| Formula | Symmetry | System | Method | Remark | Result |
|---|---|---|---|---|---|
| zinc-blende GaP | No. 216 | defect pair of a silicon-for-gallium substitution and a silicon-for-gallium substitution (Si_Ga–Si_Ga), charge +1, C2v symmetry, local vibrational mode: the 6th highest of 6, mostly of atoms other than the defect's Si and Si, in a phonon gap | r2SCAN | its lab check passed, but had no case like this; a nearby empty level may soften the modes too much | isotope shift of the harmonic wavenumber (³⁰Si in place of ²⁸Si at both of the defect's Si) -0.6 cm-1 |
| AlN(0001)-(2×2) with N_ad atoms on an otherwise H-covered surface | - | reaction OH* + H* → H2O(g) (recombinative desorption) at an adatom and the nearest rest atom (N-H and Al-OH), in-plane supercell area 1.00 nm² | r2SCAN+rVV10 | this method missed its lab check on barriers; the saddle may be that of another motion | activation barrier 2.85 eV |
| the gas-phase dissociative electron attachment e⁻ + MgCp(NHtBu) → MgCp + NHtBu⁻ | - | - | r2SCAN-D4//ωB97X-D3(BJ) | not checked against measurements | thermochemical threshold energy at 0 K 2.43 eV |
| CH3* on Si-terminated CoSi2(111) at a preadsorbed EtCp coverage of 3.4 nm⁻² | - | slab cell with a surface area of 1.49 nm² | rev-vdW-DF2 | the layer has a lower arrangement that the search missed | shortest bond from adsorbate C to surface Si 1.92 Å; C-H bond length within the adsorbate 1.10 Å |
| 3C-SiC | No. 216 | niobium-for-carbon substitution (Nb_C), charge state +1, Nb relaxed off-center | r2SCAN + T-matrix | not checked against measurements; the defect's scattering is probably a little low; a charged defect's resonance can depend on the cell's size | lowest resonant phonon-scattering frequency (sharp or broad, from the scattering phase shifts) 4.1 THz |
| HBr adsorbed on bare Si(111), with adatoms and rest atoms (2×2) | - | molecularly adsorbed at 0.65 per nm² | r2SCAN+rVV10 | this method missed its lab check; at best metastable, as a reacted form is lower in r2SCAN+rVV10 | adsorption energy (negative if bound) -0.43 eV |
| amorphous SiO2 with an orthorhombic Hf0.5Zr0.5O2(100) overlayer | - | O atom (bonded to 1 Si at 1.64 Å, 1 Hf at 2.16 Å and 1 Zr at 2.21 Å; 3.0 Å from the defect's centre; 0.1 Å into the orthorhombic Hf0.5Zr0.5O2 from the interface) at an O vacancy with added H (charge +1; 0.8 Å into the orthorhombic Hf0.5Zr0.5O2 from the interface) in a stack | PBEsol ΔSCF on HSE06 geometries | atoms' shifts narrowly missed their lab check; one small model of the interface; the alloy is an ordered stand-in | core-level O 1s binding-energy shift (relative to the same atom without the defect) 0.32 eV; initial-state part of the O 1s shift (relative to the same atom without the defect) 0.38 eV; final-state (screening) part of the O 1s shift (relative to the same atom without the defect) -0.06 eV |
| HfZrO4 | No. 7 | defect pair of an yttrium-for-zirconium substitution and a carbon-for-oxygen substitution (Y_Zr–C_O), polar orthorhombic polymorph, (001) planes occupied alternately by hafnium and zirconium, defect of net charge -1 at the oxygen position 2.13 to 2.25 Å from 2 Hf and 2.13 to 2.26 Å from 2 Zr | r2SCAN | - | Bader charge of O (one atom 2.8 Å from the defect's centre) -1.35 e; Bader charge of Hf (one atom 2.9 Å from the defect's centre) 2.56 e; Bader charge of O (one atom 2.9 Å from the defect's centre) -1.36 e; Bader charge of O (one atom 3.0 Å from the defect's centre) -1.33 e; Bader charge of O (one atom 3.1 Å from the defect's centre) -1.31 e; Bader charge of O (one atom 3.2 Å from the defect's centre) -1.33 e |
| Rh | Fm-3m | cleavage through a sheet of Ca on Rh sites in the (111) plane, 4.0 Ca per nm² or 1 per 4 primitive cells of the plane, neutral cell, cut between atomic planes 2.19 Å apart | r2SCAN | r2SCAN probably overstates the clean faces' magnetism | rigid separation energy (at a rigid opening of 0.25 Å) 0.353 J/m²; rigid separation energy (at a rigid opening of 0.45 Å) 0.891 J/m²; rigid separation energy (at a rigid opening of 0.5 Å) 1.035 J/m²; rigid separation energy (at a rigid opening of 0.65 Å) 1.460 J/m²; rigid separation energy (at a rigid opening of 0.9 Å) 2.103 J/m²; rigid separation energy (at a rigid opening of 1.4 Å) 3.030 J/m² |
| amorphous phase of In-Ga-Zn-O with 5:1:6 cation stoichiometry | - | Zn atom (bonded to 4 O; 2.53 Å from the defect) at interstitial H (charge +1; as a hydroxyl; nearest metals In at 2.4 Å, Zn at 2.5 Å, In at 2.6 Å, In at 2.7 Å and In at 3.0 Å) | HSE06 on r2SCAN geometries | such values missed their lab check; a learned potential made the glass | quadrupole coupling C_Q of ⁶⁷Zn 16.5 MHz |
| GaN, layered hexagonal, buckling suppressed by constraint, cation-site dopants Mg (8.33%) and Zr (8.33%) | - | pinned to the wurtzite polymorph's (0001) surface mesh, biaxial in-plane strain of +2%, cation disorder from a single Ga40Mg4Zr4N48 SQS | r2SCAN+rVV10 | not checked against measurements | lattice constant a 3.297 Å; lattice constant c 4.804 Å |
| amorphous In-Ga-Zn oxide (In:Ga:Zn = 2:3:1) | - | O atom (bonded to 1 Ga and 2 Zn; 3.01 Å from the defect) at interstitial H (charge +1; as a hydroxyl; nearest metals Ga at 2.6 Å, Zn at 2.6 Å, In at 2.7 Å, In at 2.7 Å and In at 2.7 Å) | LAK on r2SCAN geometries | such values missed their lab check; a learned potential made the glass; the structure isn't a minimum in HSE06; includes a lasting rearrangement of the glass | quadrupole coupling C_Q of ¹⁷O 3.35 MHz |
| gaseous ScEtCl2 | - | name: dichloro(ethyl)scandium | binary-encounter-Bethe (BEB) theory on G0W0 levels//ωB97X-D3(BJ) | not checked against measurements | peak total electron-impact ionization cross section 16.7 Å²; electron energy at the peak of the ionization cross section 70 eV |
| amorphous In-Zn oxide (In:Zn = 5:1) | - | O atom (bonded to 4 In; 3.97 Å from the defect) at interstitial H (charge -1; as H on metal; nearest metals In at 1.9 Å, In at 2.0 Å, Zn at 2.7 Å, In at 3.2 Å and In at 3.4 Å) | HSE06 on r2SCAN geometries | such values missed their lab check; a learned potential made the glass; usually not the lowest form at this charge; the sign means little, as η is near 1 | quadrupole coupling C_Q of ¹⁷O -1.93 MHz |
| In/β-Si3N4(0001) (single adatom, clean surface) | - | - | rev-vdW-DF2 | the same calculation in r2SCAN+rVV10 missed its lab check on barriers; the search for paths was incomplete; the adatom is metastable, as it's lower once it enters or rearranges the surface; the surface is metastable, as it has a lower form | hopping diffusion barrier in the easiest direction 0.431 eV |
| Ir(111), with a quarter layer of O in fcc hollows (2×2) | - | surface O atom (bonded to Ir, and to Ti of the adsorbate; 0.7 Å above the adsorbate-free surface's top heavy atom) beside intact adsorbed Ti(OMe)4, coverage 0.98 per nm² | r2SCAN ΔSCF on r2SCAN+rVV10 geometries | its lab check passed, but had no case like this; a bond of the surface opens | core-level O 1s binding energy (from the Fermi level, calibrated to one measured line) 529.33 eV |
| one Se atom on free-standing graphene with a trivacancy | - | - | HSE06-D3(BJ) on r2SCAN+rVV10 geometries | barely checked against measurements | binding energy (at its deepest site, against the free atom, positive if bound) 5.41 eV |
| interstitial H near the interface of amorphous Al2O3 on amorphous Si3N4 | - | 0.5 Å into the amorphous Al2O3 from interface 2, bonded to 1 O at charge +1, bonded to 2 Al at charge -1, Fermi level at the VBM of amorphous Si3N4, against H2 molecules | HISS | one site in one model; the H stays a proton, with its electrons on the stack's own atoms; not checked against measurements | formation energy (charge 0) 1.56 eV |
| MoP | No. 187 | germanium-for-phosphorus substitution (Ge_P), chemical potentials bounded by the elemental phases or spontaneous vacancy formation, competing compounds not considered | PBEsol on r2SCAN geometries | not checked against measurements | solution energy (Mo-rich, Ge from bulk Ge) -0.24 eV; solution energy (P-rich, Ge from bulk Ge) 1.29 eV |
| amorphous SiO2 with 4.1 OH per nm² | - | band of the antisymmetric Si-O stretch of O bonded to two Si (mixed with the O-C stretch of CH3 bonded to O; one mode per cell) at the reacting site after the step O-H* + SiPh(OMe)3 → O-SiPh(OMe)2* + MeOH, 1.5 nm² cell | PBEsol | one small patch, and a learned potential made the glass; the product may have lower forms | mean length of the stretching bonds 1.652 Å |
| single Mg atom adsorbed on clean InP(110) | - | - | PBEsol | the same calculation in r2SCAN+rVV10 missed its lab check on barriers; the adatom is metastable, as it's lower once it enters or rearranges the surface | hopping diffusion barrier in the easiest direction 0.711 eV; hopping diffusion barrier in the second easiest direction 1.166 eV |
| ZrSiO4 | No. 141 | arsenic at an interstitial site (As_i) | DD-RSH-CAM | a lower state may be missing; a charge may not be stable; the carriers may be the host's own; this method missed its lab check | lowest stable charge -4 e |
| Zn4SeS3 | P-43m | Si on Zn's site, an ordered alloy | r2SCAN with HSE06 band edges | such peaks were too low in GaN | emission peak if radiative (hole capture at charge 0) 1.22 eV |
| the reaction CpH* → (Cp)* + H* on Cu(111) | - | - | harmonic transition-state theory on optB88-vdW//rev-vdW-DF2 | the same calculation in rev-vdW-DF2 missed its lab check on barriers | log10 of the forward rate constant in s⁻¹ (200 °C) 7.1; log10 of the forward rate constant in s⁻¹ (300 °C) 8.1; log10 of the forward rate constant in s⁻¹ (400 °C) 8.9; log10 of the backward rate constant in s⁻¹ (300 °C, per site at unit coverages) 4.1; log10 of the reaction probability per collision from the gas (300 °C) -3.7 |
| hydroxylated (-111) face of monoclinic-phase HfO2 with singly coordinated OH at 2.3 nm⁻² and bridging OH at 2.3 nm⁻² | - | band of the antisymmetric stretch of H bonded to Hf and Si (mixed with the symmetric stretch of H bonded to Hf and Si; the higher in wavenumber of 2 such; one mode per cell) at the reacting site after the step O-H* + SiH3(NSi2H6) → O-SiH3* + disilazane, 1.3 nm² per periodic cell | rev-vdW-DF2 | not checked against measurements; the product may have lower forms | infrared intensity (per cell, field normal to the surface) 39 km/mol |
| AlH3Cl(ads) → AlH2Cl(ads) + H(ads) on Al-terminated NiAl(100) | - | - | optB88-vdW//rev-vdW-DF2 | this method puts whole depositions too far uphill | reaction energy (each species adsorbed separately) 0.00 eV |
| AlN (P63mc) at a doping level of 1.3×10²¹ cm⁻³ (2.78% substitution of Al by Si) | - | q = 0 dopants in a periodic supercell, undoped-host r2SCAN lattice parameters, site symmetry Cs, scalar-relativistic | HSE06 on r2SCAN geometries | not checked against measurements; another form is close in energy, and other methods may prefer it; one dopant per cell can't show mixed charge states | number of free carriers per dopant in the host's bands 0.00 |
| the gas-phase oxidative addition Ir(hfac)(CO) + CH3OH → IrH(CH3O)(hfac)(CO) | - | hfac: hexafluoroacetylacetonate | r2SCAN-D4//ωB97X-D3(BJ) | the same calculation in ωB97M-V missed its lab check on activation energies | activation enthalpy at 298 K (from separated reactants, singlet path) -80.0 kJ/mol |
| β-Ga2O3 | - | defect pair of an indium-for-gallium substitution and an indium-for-gallium substitution (In_Ga–In_Ga), charge 0, on the Ga site with 6 O at 1.94 to 2.07 Å, atom: In with 6 O at 2.07 to 2.21 Å, part of the defect | HSE06 ΔSCF on r2SCAN geometries | such values missed their lab check, which had only other elements | core-level In 3d binding-energy shift (relative to In on Ga's site at charge 0) 0.02 eV |
| added boron atom in amorphous Ta4N5 | - | zero-point energy omitted, average of the model structures | r2SCAN | not checked against measurements; a most stable site has a host atom moved to another place, and a lower one may have been missed; a learned potential made the glass | solution energy at the most stable site (per atom, from α-rhombohedral B) -0.50 eV |
| Sb/Hf(0001) (single adatom, B step, triangular microfacet) | - | - | transition-state theory on RPBE with PBEsol's prefactor | the same calculation in r2SCAN+rVV10 missed its lab check on barriers | rate per path of hopping along the step's foot (25 °C) 1e+06 s⁻¹; rate per path of hopping along the step's foot (100 °C) 1.9e+07 s⁻¹; rate per path of hopping along the step's foot (250 °C) 5.2e+08 s⁻¹; rate per path of hopping along the step's foot (400 °C) 3.3e+09 s⁻¹ |
| single Cl atom with free-standing graphene containing a 21.8° tilt boundary of 5- and 7-membered rings | - | - | rev-vdW-DF2 on r2SCAN+rVV10 geometries | barely checked against measurements; a lower site may be missing | binding energy (at its deepest site, against the free atom, positive if bound) 1.18 eV; energy relative to ½ Cl2 (at its deepest site) 0.24 eV; energy relative to an adatom on the pristine sheet (at its deepest site) -0.11 eV |